DFT results

At the HSE06 ΔSCF on r2SCAN+rVV10 geometries level, a C atom (in C12H30HfN3; bonded to 2 H, N and C; one of 6 alike) of the adsorbed product of the step O-H* + Hf(NEt2)4 → O-Hf(NEt2)3* + HNEt2 on α-cristobalite SiO2(101) with 4.9 single silanols per nm² (coverage 0.61 per nm²) (remark: its lab check passed, but had no case like this; the product may have lower forms) shows a C 1s BE (vs. E_vac of the adsorbate-free surface, one-point calibration to experiment) of 290.57 eV.
According to r2SCAN ΔSCF on r2SCAN+rVV10 geometries, a C atom (bonded to 3 H and O; one of 4 alike) of intact adsorbed Hf(OMe)4 on adsorbate-free Ru (0001) facet (at a coverage of 0.99/nm²) (remark: its lab check passed, but had no case like this; the hole is probably overscreened in this small cell; a charge-transfer final state, so the main line may lie higher) has a C 1s binding energy (referenced to the Fermi level, calibrated to one measured line) of 286.65 eV.
At the r2SCAN ΔSCF on r2SCAN+rVV10 geometries level, a C atom (in C5H9O2; bonded to H and 2 C) of reacted acetylacetone (enol) (turned into C5H9O2 (with H from the slab, on Si)) on H/Si(100)-(2×1) (1 ML, one H per dimer atom) (at a coverage of 0.85/nm²) (remark: other products may be lower) shows a C 1s BE (vs. E_vac of the adsorbate-free surface, one-point calibration to experiment) of 288.33 eV.
At the PBEsol ΔSCF on r2SCAN+rVV10 geometries level, a C atom (in C4H10AlO; bonded to H, O and 2 C) of reacted AlMe2(OiPr) (split into C4H10AlO (on Mo and O) and CH3 (on Mo)) on Mo(110) with half a monolayer of O adsorbed at three-fold hollows in a (2×1) pattern (at a coverage of 0.89/nm²) (remark: its lab check passed, but had no case like this; other products may be lower) shows a C 1s binding energy (referenced to the Fermi level, calibrated to one measured line) of 286.41 eV.
At the PBEsol ΔSCF on r2SCAN+rVV10 geometries level, a C atom (in C7H9Ru; bonded to H, 2 C and Ru; one of 4 alike) of the adsorbed product of the step O-H* + Ru(EtCp)2 → O-Ru(EtCp)* + EtCpH on hydroxylated α-Al2O3(0001), with 15.3 bridging OH per nm² (coverage 0.73 per nm²) (remark: its lab check passed, but had no case like this; the product may have lower forms) shows a C 1s BE (vs. E_vac of the adsorbate-free surface, one-point calibration to experiment) of 288.50 eV.
According to RPBE ΔSCF on r2SCAN+rVV10 geometries, a C atom (in CH3; bonded to 3 H, and to Ir of the surface) of the adsorbed product of the step GaMe3 → GaMe2* + Me* on adsorbate-free Ir (111) facet (at a coverage of 0.98/nm²) (remark: its lab check passed, but had no case like this; the product may have lower forms) has a C 1s binding energy (referenced to the Fermi level, calibrated to one measured line) of 282.80 eV.
At the PBEsol ΔSCF on r2SCAN+rVV10 geometries level, a C atom (bonded to 2 H and C, and to 2 Ru of the surface) of intact adsorbed C2H4 on pristine RuAl(110) (at a coverage of 1.00/nm²) (remark: its lab check passed, but had no case like this) shows a C 1s binding energy (referenced to the Fermi level, calibrated to one measured line) of 284.58 eV.
According to HSE06 ΔSCF on r2SCAN+rVV10 geometries, a C atom (bonded to 2 H and 2 C; one of 2 alike) of intact adsorbed butanal on amorphous HfO2 bearing 6.7 OH groups per square nanometer (at a coverage of 0.84/nm²) (remark: its lab check passed, but had no case like this; one small patch, and a learned potential made the glass; a bond of the surface opens) has a C 1s BE (vs. E_vac of the adsorbate-free surface, one-point calibration to experiment) of 289.46 eV.